Computed values

β-Si₃N₄ (0001) surface with NH₂ and NH densities of 6.0 and 6.0 nm⁻², respectively, reaction N-HfCl3* + NH3 → N-HfCl2(NH2)* + HCl (co-reactant's ligand exchange; following N-H* + HfCl4 → N-HfCl3* + HCl; the grafted Hf is bonded to one N and three NH2 of the surface), surface cell area 1.50 nm² by transition-state theory on ωB97M-V//r2SCAN+rVV10 (remark: r2SCAN+rVV10 missed its lab check on barriers; the products lie above the transition state) -> log10 of the rate of crossing the barrier in s⁻¹ (from the gas at 1 Torr, per free site, 100 °C) -10.5, log10 of the rate of crossing the barrier in s⁻¹ (from the gas at 1 Torr, per free site, 200 °C) -7.9, log10 of the rate of crossing the barrier in s⁻¹ (from the gas at 1 Torr, per free site, 300 °C) -6.2, log10 of the rate of crossing the barrier in s⁻¹ (from the gas at 1 Torr, per free site, 400 °C) -4.9, log10 of the rate constant of crossing the barrier in s⁻¹ (from the adsorbed state, 100 °C) -6.9, log10 of the rate constant of crossing the barrier in s⁻¹ (from the adsorbed state, 200 °C) -3.0
monolayer MoS2, with one top S in 16 missing, etch step CHF3(g) → CHF2 (on 1 S) + F (on 2 Mo) (CHF3 breaking its C-F bond), surface unit cell of 1.40 nm² by transition-state theory on RPBE//r2SCAN+rVV10 (remark: not checked against measurements; its electronic state is in doubt) -> log10 of the rate of crossing the barrier in s⁻¹ (from the gas at 1 Torr, per free site, 25 °C) -33.3, log10 of the rate of crossing the barrier in s⁻¹ (from the gas at 1 Torr, per free site, 250 °C) -17.8, log10 of the rate of crossing the barrier in s⁻¹ (from the gas at 1 Torr, per free site, 600 °C) -9.3
otherwise H-covered Si(001)-2×1 with rebonded SB steps, reaction SiHCl3(g) → SiHCl2* + Cl* (dissociative adsorption; SiHCl2 goes to the Ge atom and Cl to the Si atom) at two neighbouring rebonded atoms at a step's foot (bare Si and bare Ge), 4.73 nm² cell by transition-state theory on HSE06-D3(BJ)//r2SCAN+rVV10 (remark: r2SCAN+rVV10 missed its lab check on barriers) -> log10 of the rate of crossing the barrier in s⁻¹ (from the gas at 1 Torr, per free site, 400 °C) 3.7, log10 of the rate of crossing the barrier in s⁻¹ (from the gas at 1 Torr, per free site, 600 °C) 3.3, log10 of the rate of crossing the barrier in s⁻¹ (from the gas at 1 Torr, per free site, 800 °C) 3.0, log10 of the rate of crossing the barrier in s⁻¹ (from the gas at 1 Torr, per free site, 1000 °C) 2.9, log10 of the rate constant of crossing the barrier in s⁻¹ (from the adsorbed state, 400 °C) 10.3, log10 of the rate constant of crossing the barrier in s⁻¹ (from the adsorbed state, 600 °C) 10.7
otherwise H-covered 4H-SiC(000-1) with bilayer steps, reaction CH3Cl(g) → CH3* + Cl* (dissociative adsorption; CH3 goes to the Si atom and Cl to the C atom) at an atom of a step's edge and the lower terrace's nearest (bare Si and bare C), 2.62 nm² cell by transition-state theory on RPBE//r2SCAN+rVV10 (remark: r2SCAN+rVV10 missed its lab check on barriers; a lower path may exist) -> log10 of the rate of crossing the barrier in s⁻¹ (from the gas at 1 Torr, per free site, 1100 °C) -0.3, log10 of the rate of crossing the barrier in s⁻¹ (from the gas at 1 Torr, per free site, 1350 °C) 0.2, log10 of the rate of crossing the barrier in s⁻¹ (from the gas at 1 Torr, per free site, 1600 °C) 0.5
amorphous SiO2 with 4.1 OH per nm², etch step (*O)SiF3 + COF2(g) → *OCOF + SiF4(g) (COF2 breaking the last Si-O back bond; once the site has reacted with 2 HF), at the Si that starts bonded to F at 1.56, F at 1.57, F at 1.57 and O at 1.60 Å, whose 1.60 Å bond breaks, 1.45 nm² cell by transition-state theory on RPBE//r2SCAN+rVV10 (remark: r2SCAN+rVV10 missed its lab check on barriers; one patch of a glass that a learned potential made; one site of one small amorphous model; the surface is metastable, as it has a lower form) -> log10 of the rate of crossing the barrier in s⁻¹ (from the gas at 1 Torr, per free site, 25 °C) -34.6, log10 of the rate of crossing the barrier in s⁻¹ (from the gas at 1 Torr, per free site, 250 °C) -19.6, log10 of the rate of crossing the barrier in s⁻¹ (from the gas at 1 Torr, per free site, 600 °C) -11.5
otherwise H-covered Si0.25Ge0.75(001)-2×1, strained to the lattice of Si (−3.0%), reaction Si2H6(g) → SiH3* + SiH3* (dissociative adsorption) at the two atoms of one dimer (bare Si and bare Si), 2.36 nm² cell by transition-state theory on r2SCAN+rVV10 (remark: this method missed its lab check on barriers; one random arrangement of the alloy) -> log10 of the rate of crossing the barrier in s⁻¹ (from the gas at 1 Torr, per free site, 300 °C) 1.2, log10 of the rate of crossing the barrier in s⁻¹ (from the gas at 1 Torr, per free site, 400 °C) 1.2, log10 of the rate of crossing the barrier in s⁻¹ (from the gas at 1 Torr, per free site, 500 °C) 1.3, log10 of the rate constant of crossing the barrier in s⁻¹ (from the adsorbed state, 300 °C) 8.1, log10 of the rate constant of crossing the barrier in s⁻¹ (from the adsorbed state, 400 °C) 8.7, log10 of the rate constant of crossing the barrier in s⁻¹ (from the adsorbed state, 500 °C) 9.1
chlorine-terminated Si(111) surface, reaction GeH4(g) + Cl* → GeH3* + HCl(g) (exchange with a surface group; the two bonds swap partners) at a surface Si atom, 1.15 nm² surface cell by transition-state theory on HSE06-D3(BJ)//r2SCAN+rVV10 (remark: not checked against measurements) -> log10 of the rate of crossing the barrier in s⁻¹ (from the gas at 1 Torr, per free site, 400 °C) -19.6, log10 of the rate of crossing the barrier in s⁻¹ (from the gas at 1 Torr, per free site, 600 °C) -14.3, log10 of the rate of crossing the barrier in s⁻¹ (from the gas at 1 Torr, per free site, 800 °C) -11.0, log10 of the rate of crossing the barrier in s⁻¹ (from the gas at 1 Torr, per free site, 1000 °C) -8.7
GaAs(110) clean surface, reaction AsH3(g) → AsH2* + H* (dissociative adsorption; AsH2 goes to the Ga atom and H to the As atom) at two bonded surface atoms (bare Ga and bare As), surface cell area 1.35 nm² by transition-state theory on ωB97M-V//r2SCAN+rVV10 (remark: r2SCAN+rVV10 missed its lab check on barriers) -> log10 of the rate of crossing the barrier in s⁻¹ (from the gas at 1 Torr, per free site, 400 °C) -4.0, log10 of the rate of crossing the barrier in s⁻¹ (from the gas at 1 Torr, per free site, 550 °C) -2.7, log10 of the rate of crossing the barrier in s⁻¹ (from the gas at 1 Torr, per free site, 700 °C) -1.8, log10 of the rate constant of crossing the barrier in s⁻¹ (from the adsorbed state, 400 °C) 1.7, log10 of the rate constant of crossing the barrier in s⁻¹ (from the adsorbed state, 550 °C) 3.6, log10 of the rate constant of crossing the barrier in s⁻¹ (from the adsorbed state, 700 °C) 5.0
F-terminated m-HfO₂(1̄11) (18.3 F nm⁻²), ligand transfer F* + HI → I* + HF, which hands I to a top Hf atom (originally bonded to 5 F and 3 O), surface unit cell of 1.31 nm² by transition-state theory on r2SCAN+rVV10 (remark: this method missed its lab check on barriers; a lower path may exist; the starting site has a lower form; the surface is metastable, as it has a lower form) -> log10 of the rate of crossing the barrier in s⁻¹ (from the gas at 1 Torr, per free site, 150 °C) -6.2, log10 of the rate of crossing the barrier in s⁻¹ (from the gas at 1 Torr, per free site, 250 °C) -4.5, log10 of the rate of crossing the barrier in s⁻¹ (from the gas at 1 Torr, per free site, 350 °C) -3.4, log10 of the rate constant of crossing the barrier in s⁻¹ (from the adsorbed state, 150 °C) -0.4, log10 of the rate constant of crossing the barrier in s⁻¹ (from the adsorbed state, 250 °C) 2.0, log10 of the rate constant of crossing the barrier in s⁻¹ (from the adsorbed state, 350 °C) 3.6
H/Ge(110) surface, H-covered everywhere but the reaction site, reaction SiH3Cl(g) → SiH3* + Cl* (dissociative adsorption) at two bonded surface atoms (bare Ge and bare Ge), surface cell area 1.36 nm² by transition-state theory on HSE06-D3(BJ)//r2SCAN+rVV10 with a CCSD(T) cluster correction (remark: r2SCAN+rVV10 missed its lab check on barriers) -> log10 of the rate of crossing the barrier in s⁻¹ (from the gas at 1 Torr, per free site, 300 °C) -0.4, log10 of the rate of crossing the barrier in s⁻¹ (from the gas at 1 Torr, per free site, 400 °C) -0.1, log10 of the rate of crossing the barrier in s⁻¹ (from the gas at 1 Torr, per free site, 500 °C) 0.2, log10 of the rate constant of crossing the barrier in s⁻¹ (from the adsorbed state, 300 °C) 6.4, log10 of the rate constant of crossing the barrier in s⁻¹ (from the adsorbed state, 400 °C) 7.2, log10 of the rate constant of crossing the barrier in s⁻¹ (from the adsorbed state, 500 °C) 7.8
clean InP(001)-(2×4) in the mixed-dimer model, reaction In(CH3)3(g) → In(CH3)2* + CH3* (dissociative adsorption; In(CH3)2 goes to the P atom and CH3 to the In atom) at the two atoms of one dimer (bare In and bare P), surface cell area 2.77 nm² by transition-state theory on HSE06-D3(BJ)//r2SCAN+rVV10 (remark: r2SCAN+rVV10 missed its lab check on barriers) -> log10 of the rate of crossing the barrier in s⁻¹ (from the gas at 1 Torr, per free site, 700 °C) 4.0, log10 of the rate constant of crossing the barrier in s⁻¹ (from the adsorbed state, 400 °C) 10.1, log10 of the rate constant of crossing the barrier in s⁻¹ (from the adsorbed state, 550 °C) 10.5, log10 of the rate constant of crossing the barrier in s⁻¹ (from the adsorbed state, 700 °C) 10.8
clean Al0.5Ga0.5As(110), reaction AsH3(g) → AsH2* + H* (dissociative adsorption; AsH2 goes to the Ga atom and H to the As atom) at two bonded surface atoms (bare Ga and bare As), 1.36 nm² cell by transition-state theory on rev-vdW-DF2//r2SCAN+rVV10 (remark: r2SCAN+rVV10 missed its lab check on barriers; one random arrangement of the alloy) -> log10 of the rate of crossing the barrier in s⁻¹ (from the gas at 1 Torr, per free site, 400 °C) -2.5, log10 of the rate of crossing the barrier in s⁻¹ (from the gas at 1 Torr, per free site, 550 °C) -1.5, log10 of the rate of crossing the barrier in s⁻¹ (from the gas at 1 Torr, per free site, 700 °C) -0.8, log10 of the rate constant of crossing the barrier in s⁻¹ (from the adsorbed state, 400 °C) 4.3, log10 of the rate constant of crossing the barrier in s⁻¹ (from the adsorbed state, 550 °C) 5.8, log10 of the rate constant of crossing the barrier in s⁻¹ (from the adsorbed state, 700 °C) 6.9
H-covered Si0.75Ge0.25(001)-2×1, strained to the lattice of Si (−1.0%), reaction SiCl2(g) + H* → SiHCl2* (insertion in a surface bond) at a surface Si atom, 2.36 nm² cell by transition-state theory on rev-vdW-DF2//r2SCAN+rVV10 (remark: not checked against measurements; one random arrangement of the alloy) -> log10 of the rate of crossing the barrier in s⁻¹ (from the gas at 1 Torr, per free site, 400 °C) 0.0, log10 of the rate of crossing the barrier in s⁻¹ (from the gas at 1 Torr, per free site, 600 °C) 0.4, log10 of the rate of crossing the barrier in s⁻¹ (from the gas at 1 Torr, per free site, 800 °C) 0.7, log10 of the rate of crossing the barrier in s⁻¹ (from the gas at 1 Torr, per free site, 1000 °C) 0.9, log10 of the rate constant of crossing the barrier in s⁻¹ (from the adsorbed state, 400 °C) 7.4, log10 of the rate constant of crossing the barrier in s⁻¹ (from the adsorbed state, 600 °C) 8.5
clean wurtzite ZnO(101̄0) surface, etch step CF4(g) → CF3 (on 1 O) + F (on 2 Zn) (CF4 breaking its C-F bond), 1.34 nm² supercell by transition-state theory on rev-vdW-DF2//r2SCAN+rVV10 (remark: not checked against measurements) -> log10 of the rate of crossing the barrier in s⁻¹ (from the gas at 1 Torr, per free site, 25 °C) -28.6, log10 of the rate of crossing the barrier in s⁻¹ (from the gas at 1 Torr, per free site, 250 °C) -15.4, log10 of the rate of crossing the barrier in s⁻¹ (from the gas at 1 Torr, per free site, 600 °C) -8.1, log10 of the rate constant of crossing the barrier in s⁻¹ (from the adsorbed state, 25 °C) -21.4, log10 of the rate constant of crossing the barrier in s⁻¹ (from the adsorbed state, 250 °C) -7.1
Cl/Ge(001)-(2×1), reaction GeH4(g) + Cl* → H* + GeH3Cl(g) (exchange with a surface group; the two bonds swap partners) at a surface Sn atom next to Ge, surface cell area 2.56 nm² by transition-state theory on ωB97M-V//r2SCAN+rVV10 (remark: not checked against measurements) -> log10 of the rate of crossing the barrier in s⁻¹ (from the gas at 1 Torr, per free site, 300 °C) -8.3, log10 of the rate of crossing the barrier in s⁻¹ (from the gas at 1 Torr, per free site, 400 °C) -6.6, log10 of the rate of crossing the barrier in s⁻¹ (from the gas at 1 Torr, per free site, 500 °C) -5.4, log10 of the rate constant of crossing the barrier in s⁻¹ (from the adsorbed state, 300 °C) -0.3, log10 of the rate constant of crossing the barrier in s⁻¹ (from the adsorbed state, 400 °C) 1.5
TiN(111), with a full layer of O in the places of the next N, and H on one O in three, reaction O-H* + HfCl4 → O-HfCl3* + HCl (first ligand exchange), 0.93 nm² cell by transition-state theory on RPBE//r2SCAN+rVV10 (remark: r2SCAN+rVV10 missed its lab check on barriers; a higher saddle may lie on the way) -> log10 of the rate of crossing the barrier in s⁻¹ (from the gas at 1 Torr, per free site, 300 °C) -9.0, log10 of the rate of crossing the barrier in s⁻¹ (from the gas at 1 Torr, per free site, 400 °C) -7.6
(011̄2) surface of InF₃, ligand transfer F* + BCl3 → Cl* + BFCl2, which hands Cl to a top In atom (originally bonded to 6 F), surface unit cell of 1.17 nm² by transition-state theory on rev-vdW-DF2//r2SCAN+rVV10 (remark: r2SCAN+rVV10 missed its lab check on barriers; a lower path may exist; the saddle may be that of another motion) -> log10 of the rate of crossing the barrier in s⁻¹ (from the gas at 1 Torr, per free site, 150 °C) 3.8, log10 of the rate of crossing the barrier in s⁻¹ (from the gas at 1 Torr, per free site, 250 °C) 3.4, log10 of the rate of crossing the barrier in s⁻¹ (from the gas at 1 Torr, per free site, 350 °C) 3.2, log10 of the rate constant of crossing the barrier in s⁻¹ (from the adsorbed state, 150 °C) 11.6, log10 of the rate constant of crossing the barrier in s⁻¹ (from the adsorbed state, 250 °C) 11.9, log10 of the rate constant of crossing the barrier in s⁻¹ (from the adsorbed state, 350 °C) 12.1
clean (111) surface of iridium, etch step CCl4(g) → CCl (on 1 Ir) + Cl (on 1 Ir) + 2 Cl (each on 3 Ir) (CCl4 breaking its C-Cl bond), surface unit cell of 1.02 nm² by transition-state theory on RPBE//r2SCAN+rVV10 (remark: not checked against measurements; a structure isn't fully relaxed) -> log10 of the rate of crossing the barrier in s⁻¹ (from the gas at 1 Torr, per free site, 600 °C) -4.3
ZnF2(110), ligand transfer F* + SiCl2(CH3)2 → Cl* + SiFCl(CH3)2, which hands Cl to a top Zn atom (originally bonded to 5 F), 1.65 nm² cell by transition-state theory on ωB97M-V//r2SCAN+rVV10 (remark: r2SCAN+rVV10 missed its lab check on barriers) -> log10 of the rate of crossing the barrier in s⁻¹ (from the gas at 1 Torr, per free site, 250 °C) 1.7, log10 of the rate of crossing the barrier in s⁻¹ (from the gas at 1 Torr, per free site, 350 °C) 1.5, log10 of the rate constant of crossing the barrier in s⁻¹ (from the adsorbed state, 150 °C) 2.1, log10 of the rate constant of crossing the barrier in s⁻¹ (from the adsorbed state, 250 °C) 3.9, log10 of the rate constant of crossing the barrier in s⁻¹ (from the adsorbed state, 350 °C) 5.2